[HISS] substitutional Ga on an Hf site near the amorphous HfO2/amorphous InGaZn4O7 interface, 6-coordinated site (all O) in amorphous HfO2, 1.2 Å away from interface 2 (remark: one site in one model; a metastable level in HSE06; involves a charge at which the stack's own anions bond to each other; the same calculation in HSE06 missed its lab check): (+1/0) charge transition level above the a-InGaZn4O7 VBM = 1.88 eV
[r²SCAN] N on O's site near the interface of amorphous Al2O3 on amorphous InGaZn4O7, 6.4 Å into the amorphous InGaZn4O7 from interface 1, at a site bonded to 1 Ga + 1 In + 2 Zn (remark: one site in one model; the glass itself may hold the carrier; includes a wider rearrangement of the stack; the same calculation in HSE06 missed its lab check): (+2/+1) charge transition level above the a-InGaZn4O7 VBM = 0.59 eV, (+1/-1) charge transition level above the a-InGaZn4O7 VBM = 0.54 eV